Formula  Space group  Case  Theory  Q_Bader(Sb), lowest-energy state [e]  m_Sb, lowest-energy state [μB]  ΔV_rel (ground state) [Å³]  d_min(Sb-Rh) in the lowest-energy configuration [Å]  d_min(Sb-Al) in the lowest-energy configuration [Å]
rhodium aluminide (RhAl)  Pm-3m, cubic  vacancy-mediated migration of Sb, substitutional on the Al site, paired with V_Al  r²SCAN  0.56  0  2.3  2.58  3.04